{"formula": "Sr2HIO6", "sg": "P1", "xc": "DFT (r2SCAN)", "hydrogen electric field gradient (V_zz) [×10²¹ V/m²]": 3.73, "asymmetry parameter η of the H EFG tensor": 0.04, "magnitude of the H quadrupole coupling constant [MHz]": 0.257, "frequency of the uppermost H NQR line [MHz]": 0.196, "iodine electric field gradient (V_zz) [×10²¹ V/m²]": 10.9, "asymmetry parameter η of the I EFG tensor": 0.23}
{"formula": "Ag1 In1 Sr3", "sg": "Cmcm", "xc": "DFT (r2SCAN)", "Fermi-level density of states [per eV per atom]": 0.75}
{"formula": "Ge1 La1 Nb1", "sg": "P4/nmm", "xc": "DFT (r2SCAN)", "shear modulus [GPa]": 39.4, "Young's modulus [GPa]": 100, "Poisson's ratio (μ)": 0.27, "mass per unit volume [g/cm³]": 7.07, "inverse volume compressibility [GPa]": 71.2, "universal anisotropy factor A_U": 1.0}
{"formula": "C8H18N2O12Se2V2", "sg": "P-1", "xc": "r2SCAN+U+rVV10", "N 2p orbital occupancy per atom": 2.7, "occupied N 2p band centre relative to the VBM [eV]": -7.28, "H 1s orbital occupancy per atom": 0.6, "occupied H 1s band centre relative to the VBM [eV]": -6.02, "V 3d orbital occupancy per atom": 3.0, "occupied V 3d band centre relative to the VBM [eV]": -3.04}
{"formula": "Al6 Au2 Ba2 Ge3", "sg": "I4mm", "xc": "DFT (r2SCAN)", "abs. cross section per particle volume (small sphere in water, 400–700 nm) [μm²/μm³]": 10, "abs. cross section per particle volume (small sphere in water, 700–1350 nm) [μm²/μm³]": 6.0}
{"formula": "C16H22N10O10", "sg": "P-1", "xc": "r2SCAN+rVV10", "E_hull [meV per atom]": 510, "cohesive energy [eV per atom]": 4.43, "mass per unit volume [g/cm³]": 1.67}
{"formula": "F8 Lu1 Na1 Zn2", "sg": "I422", "xc": "DFT (r2SCAN)", "F 2p orbital occupancy per atom": 5.7, "occupied F 2p band centre relative to the VBM [eV]": -2.63}
{"formula": "Hf2 Se6 Zr1", "sg": "C2/m", "xc": "r2SCAN+rVV10", "Hf–Se nearest-neighbor distance [angstrom]": 2.67, "Zr–Se nearest-neighbor distance [angstrom]": 2.69}
{"formula": "Hf1 Mo1 Zn4", "sg": "F-43m", "xc": "DFT (r2SCAN)", "plasma frequency ω_p [eV]": 2.55, "Fermi velocity v_F (rms) [×10⁵ m/s]": 3.04, "product of resistivity and mean free path [×10⁻¹⁶ Ω m²]": 24.4}
{"formula": "Bi3 S6 Sc1", "sg": "R-3", "xc": "r2SCAN+rVV10 shifted to the HSE06 gap", "calculated excess of the optical onset over the energy gap [eV]": 0.22, "direct absorption onset at α = 10 μm⁻¹ [eV]": 2.78, "direct absorption coefficient at 589 nm [per μm]": 0.00, "ideal solar conversion efficiency of a 0.5 micron thick PV cell without phonon-assisted absorption [%]": 10.9}
{"formula": "Cu4 La1 Y3", "sg": "P4/mmm", "xc": "DFT (r2SCAN)", "reflectance trough wavelength [nm]": 450, "reflectance at the dip minimum [%]": 34}
{"formula": "Co2 Ga3 Y2", "sg": "C2/m", "xc": "DFT (r2SCAN)", "Co–Ga nearest-neighbor distance [angstrom]": 2.42, "Y–Co nearest-neighbor distance [angstrom]": 2.85}
{"formula": "Ga4 Ir3 Sr1", "sg": "P4/mmm", "xc": "DFT (r2SCAN)", "mean Bader basin volume V_Bader of Sr [Å^3]": 17.1, "mean Bader basin volume V_Bader of Ir [Å^3]": 24.6, "mean Bader basin volume V_Bader of Ga [Å^3]": 14.1}
{"formula": "Ag1 O4 Pd1 Rh1", "sg": "Imma", "xc": "DFT (r2SCAN)", "C44 [GPa]": 47.7, "C55 [GPa]": 44.5, "C66 [GPa]": 23.5}
{"formula": "Ta2 Ti1 W1", "sg": "Fm-3m", "xc": "DFT (r2SCAN)", "magnitude of the Ti spin magnetic moment with spin-orbit coupling [μB]": 0.70}
{"formula": "Ni1 Np1 O8 Sc2", "sg": "C2/m", "xc": "r2SCAN+U", "magnitude of the Ni spin magnetic moment with spin-orbit coupling [μB]": 1.02, "total spin magnetic moment with spin-orbit coupling [μB per formula unit]": 1.00}